We ran AM05 on Sc4Ir3 (space group R-3m) and found that its electronic DOS in a window of about ±0.2 eV centered on the Fermi energy is 0.590 states/eV per atom.
We ran PET-OMat-S (machine-learned potential) on intermetallic Ni5In2Sn (space group I4/mmm, no. 139) and found that its C44 is 79.93 GPa and its Poisson's ratio (Hill) is 0.390.
When intermetallic Mo4WAl (space group C2/m, no. 12) (under biaxial strain of -1% in the (001) plane) is calculated with SevenNet-l3i5 (machine-learned potential), the E_strained − E_unstrained is 2.670 meV per atom and the ⟨σ∥⟩ (tension positive) is -2.708 GPa.
When ScInGaTiO6 (space group R3, no. 146) is calculated with HSE06, the mean atomic volume is 11 Å^3/atom.